Computed values

When an O atom (bonded to 2 In and 1 Zn; 3.18 Å from the defect) at interstitial H (charge -1; as a hydroxyl; nearest metals Zn at 2.6 Å, In at 2.8 Å, In at 2.9 Å, In at 3.1 Å and In at 3.1 Å) in amorphous In-Ga-Zn oxide (In:Ga:Zn = 5:1:3) is calculated with DFT-r2SCAN (remark: not checked against measurements; a learned potential made the glass; metals trap two of the electrons, and in HSE06 such forms are almost never as stable as charge +1; includes a lasting rearrangement of the glass; without the cell's charged background, about 0.2 eV higher per unit of positive charge; with the core hole its sign may differ), the O 1s binding energy shift in the initial-state approximation, relative to the O mean in the pristine film is -0.59 eV and the change in the atom's initial-state O 1s binding energy on introducing the defect is -0.03 eV. When an O atom (bonded to 2 Ga and 1 Zn; 2.70 Å from the defect) at an O vacancy holding two H (charge +2; as one H on metal and a hydroxyl; the missing O was bonded to 1 In, 1 Ga and 2 Zn; nearest metals Ga at 1.7 Å, Zn at 2.1 Å, Zn at 2.3 Å, In at 2.8 Å and Ga at 3.5 Å) in amorphous In-Ga-Zn-O (In:Ga:Zn = 1:3:2) is calculated with DFT-r2SCAN (remark: not checked against measurements; a learned potential made the glass; without the cell's charged background, about 0.2 eV higher per unit of positive charge; with the core hole its sign may differ), the O 1s binding energy shift in the initial-state approximation, relative to the O mean in the pristine film is 0.32 eV and the change in the atom's initial-state O 1s binding energy on introducing the defect is 0.08 eV. We ran DFT-r2SCAN on an O atom (bonded to 4 Ga; 2.87 Å from the defect) at an O vacancy holding one H (charge +1; as H on metal; the missing O was bonded to 3 Ga; nearest metals Ga at 1.7 Å, Ga at 1.9 Å, Ga at 2.5 Å, Ga at 3.1 Å and Ga at 3.5 Å) in amorphous Ga2O3 (remark: not checked against measurements; a learned potential made the glass; without the cell's charged background, about 0.2 eV higher per unit of positive charge; with the core hole its sign may differ) and found that its O 1s binding energy shift in the initial-state approximation, relative to the O mean in the pristine film is 0.94 eV and its change in the atom's initial-state O 1s binding energy on introducing the defect is 0.14 eV. When an O atom (neighbours Zn at 1.97 Å (which has 3 O), Zn at 2.11 Å (3 O), In at 2.15 Å (5 O), In at 2.16 Å (5 O); 2.72 Å from the defect) at an O vacancy holding one H (charge +1; as H on metal; the missing O was bonded to 1 In and 3 Zn; nearest metals Zn at 1.9 Å, In at 1.9 Å, Zn at 2.0 Å, Zn at 3.1 Å and Zn at 3.2 Å) in amorphous InGaZnO4 of low density (4.75 g/cm³) is calculated with DFT-r2SCAN (remark: not checked against measurements; a learned potential made the glass; without the cell's charged background, about 0.2 eV higher per unit of positive charge; with the core hole its sign may differ), the O 1s binding energy shift in the initial-state approximation, relative to the O mean in the pristine film is 0.29 eV and the change in the atom's initial-state O 1s binding energy on introducing the defect is 0.32 eV. When an O atom (bonded to 3 Ga; 2.38 Å from the defect) at interstitial H (charge +1; as a hydroxyl; nearest metals Ga at 2.3 Å, Ga at 2.4 Å, Ga at 2.5 Å, Ga at 2.8 Å and Ga at 3.4 Å) in amorphous indium gallium oxide with an atomic In:Ga ratio of 1:5 is calculated with DFT-r2SCAN (remark: not checked against measurements; a learned potential made the glass; includes a lasting rearrangement of the glass; without the cell's charged background, about 0.2 eV higher per unit of positive charge; with the core hole its sign may differ), the O 1s binding energy shift in the initial-state approximation, relative to the O mean in the pristine film is -0.19 eV and the change in the atom's initial-state O 1s binding energy on introducing the defect is 0.07 eV. When an O atom (bonded to 2 In and 2 Zn; 2.80 Å from the defect) at interstitial H (charge +1; as a hydroxyl; nearest metals Zn at 2.3 Å, Ga at 2.4 Å, Zn at 2.9 Å, Zn at 3.0 Å and In at 3.0 Å) in amorphous In-Ga-Zn-O (In:Ga:Zn = 2:1:1) is calculated with DFT-r2SCAN (remark: not checked against measurements; a learned potential made the glass; the structure isn't a minimum in HSE06; without the cell's charged background, about 0.2 eV higher per unit of positive charge; with the core hole its sign may differ), the O 1s binding energy shift in the initial-state approximation, relative to the O mean in the pristine film is 0.28 eV and the change in the atom's initial-state O 1s binding energy on introducing the defect is 0.49 eV. We ran DFT-r2SCAN on an O atom (bonded to 2 Ga and 1 Zn; 2.59 Å from the defect) at interstitial H (charge -1; as H on metal; nearest metals Zn at 1.7 Å, Zn at 1.8 Å, Ga at 2.5 Å, Zn at 3.1 Å and Ga at 3.3 Å) in amorphous gallium zinc oxide with an atomic Ga:Zn ratio of 1:1 (remark: not checked against measurements; a learned potential made the glass; usually not the lowest form at this charge; without the cell's charged background, about 0.2 eV higher per unit of positive charge; with the core hole its sign may differ) and found that its O 1s binding energy shift in the initial-state approximation, relative to the O mean in the pristine film is -0.17 eV and its change in the atom's initial-state O 1s binding energy on introducing the defect is -0.39 eV. When an O atom (bonded to 4 Zn; 3.91 Å from the defect) at interstitial H (charge +1; as a hydroxyl; nearest metals Zn at 2.4 Å, Zn at 2.4 Å, Zn at 2.5 Å, Zn at 2.9 Å and Zn at 2.9 Å) in amorphous indium zinc oxide with an atomic In:Zn ratio of 1:3 is calculated with DFT-r2SCAN (remark: not checked against measurements; a learned potential made the glass; without the cell's charged background, about 0.2 eV higher per unit of positive charge; with the core hole its sign may differ), the O 1s binding energy shift in the initial-state approximation, relative to the O mean in the pristine film is 0.29 eV and the change in the atom's initial-state O 1s binding energy on introducing the defect is 0.14 eV. When an O atom (bonded to 1 In and 2 Zn; 2.67 Å from the defect) at an O vacancy holding two H (charge +2; as one H on metal and a hydroxyl; the missing O was bonded to 2 In and 2 Zn; nearest metals In at 2.0 Å, Zn at 2.5 Å, In at 2.8 Å, Zn at 3.1 Å and Zn at 3.5 Å) in amorphous In-Ga-Zn oxide (In:Ga:Zn = 1:1:2) is calculated with DFT-r2SCAN (remark: not checked against measurements; a learned potential made the glass; without the cell's charged background, about 0.2 eV higher per unit of positive charge; with the core hole its sign may differ), the O 1s binding energy shift in the initial-state approximation, relative to the O mean in the pristine film is -0.16 eV and the change in the atom's initial-state O 1s binding energy on introducing the defect is 0.05 eV. We ran DFT-r2SCAN on an O atom (bonded to 3 In; 3.81 Å from the defect) at an O vacancy (charge +2; the missing O was bonded to 3 In; nearest metals In at 2.2 Å, In at 2.4 Å, In at 2.6 Å, In at 3.2 Å and Zn at 3.3 Å) in amorphous In-Zn oxide (In:Zn = 2:1) (remark: not checked against measurements; a learned potential made the glass; without the cell's charged background, about 0.2 eV higher per unit of positive charge; with the core hole its sign may differ) and found that its O 1s binding energy shift in the initial-state approximation, relative to the O mean in the pristine film is -0.02 eV and its change in the atom's initial-state O 1s binding energy on introducing the defect is 0.12 eV. We ran DFT-r2SCAN on an O atom (bonded to 2 In, 1 Ga and 1 Zn; 3.04 Å from the defect) at interstitial H (charge -1; as H on metal; nearest metals Zn at 1.6 Å, Ga at 1.8 Å, In at 3.0 Å, Zn at 3.5 Å and In at 3.5 Å) in amorphous In-Ga-Zn oxide (In:Ga:Zn = 2:1:2) (remark: not checked against measurements; a learned potential made the glass; usually not the lowest form at this charge; includes a lasting rearrangement of the glass; without the cell's charged background, about 0.2 eV higher per unit of positive charge; with the core hole its sign may differ) and found that its O 1s binding energy shift in the initial-state approximation, relative to the O mean in the pristine film is -0.44 eV and its change in the atom's initial-state O 1s binding energy on introducing the defect is -0.13 eV. We ran DFT-r2SCAN on an O atom (bonded to 1 In and 2 Ga; 3.70 Å from the defect) at an O vacancy (charge +2; the missing O was bonded to 1 Ga and 2 Zn; nearest metals Zn at 2.0 Å, Ga at 2.1 Å, Zn at 2.3 Å, In at 3.5 Å and Ga at 3.6 Å) in amorphous In-Ga-Zn-O (In:Ga:Zn = 4:2:3) (remark: not checked against measurements; a learned potential made the glass; without the cell's charged background, about 0.2 eV higher per unit of positive charge; with the core hole its sign may differ) and found that its O 1s binding energy shift in the initial-state approximation, relative to the O mean in the pristine film is 0.41 eV and its change in the atom's initial-state O 1s binding energy on introducing the defect is -0.06 eV. When an O atom (bonded to 2 In and 1 Ga; to 3 In and 1 Ga without the defect; 2.90 Å from the defect) at an O vacancy holding one H (charge +1; as H on metal; the missing O was bonded to 2 In, 1 Ga and 1 Zn; nearest metals Zn at 1.8 Å, In at 2.0 Å, In at 2.1 Å, Ga at 2.8 Å and Ga at 3.5 Å) in amorphous In-Ga-Zn oxide (In:Ga:Zn = 3:1:2) is calculated with DFT-r2SCAN (remark: not checked against measurements; a learned potential made the glass; without the cell's charged background, about 0.2 eV higher per unit of positive charge; with the core hole its sign may differ), the O 1s binding energy shift in the initial-state approximation, relative to the O mean in the pristine film is -0.33 eV and the change in the atom's initial-state O 1s binding energy on introducing the defect is -0.09 eV. We ran DFT-r2SCAN on an O atom (bonded to 3 In and 1 Zn; 2.51 Å from the defect) at interstitial H (charge -1; as H on metal; nearest metals Zn at 1.7 Å, In at 1.8 Å, Zn at 2.7 Å, Zn at 2.8 Å and Zn at 2.8 Å) in amorphous indium zinc oxide with an atomic In:Zn ratio of 1:1 (remark: not checked against measurements; a learned potential made the glass; usually not the lowest form at this charge; without the cell's charged background, about 0.2 eV higher per unit of positive charge; with the core hole its sign may differ) and found that its O 1s binding energy shift in the initial-state approximation, relative to the O mean in the pristine film is 0.38 eV and its change in the atom's initial-state O 1s binding energy on introducing the defect is -0.44 eV. When an O atom (bonded to 3 Ga and 1 Zn; 3.50 Å from the defect) at interstitial H (charge +1; as a hydroxyl; nearest metals Zn at 2.4 Å, Ga at 2.6 Å, Ga at 2.6 Å, Zn at 2.8 Å and Zn at 2.8 Å) in amorphous gallium zinc oxide with an atomic Ga:Zn ratio of 5:1 is calculated with DFT-r2SCAN (remark: not checked against measurements; a learned potential made the glass; without the cell's charged background, about 0.2 eV higher per unit of positive charge; with the core hole its sign may differ), the O 1s binding energy shift in the initial-state approximation, relative to the O mean in the pristine film is 0.28 eV and the change in the atom's initial-state O 1s binding energy on introducing the defect is 0.18 eV. We ran DFT-r2SCAN on an O atom (neighbours In at 2.10 Å (which has 5 O), In at 2.25 Å (6 O), In at 2.25 Å (6 O), In at 2.30 Å (6 O)) in amorphous In2O3 (defect-free, quenched sample 1) (remark: not checked against measurements; a learned potential made the glass) and found that its O 1s binding energy shift in the initial-state approximation, relative to the O mean in the pristine film is 0.03 eV.